Calculated properties

1. trigonal In2GaSbAs2 (space group P3m1), (11-20) face, 8.8 Å film: HSEsol ionization energy 5.26 eV
2. tetragonal K2LaScNb4O12 (space group I4/mmm): r²SCAN density 5.333 g/cc, average nearest-neighbor distance 2.156 angstrom, length of lattice vector a 5.686 angstrom, c-axis lattice parameter 15.90 angstrom, average nearest-neighbor distance around La (CN = 12) 2.761 angstrom, average nearest-neighbor distance around Sc (CN = 12) 2.745 angstrom